{"formula": "Hg₄Na₆Cs", "sg": "P4/mmm, tetragonal", "xc": "r2SCAN, from the optical spectrum", "intraband plasma frequency [eV]": 2.67}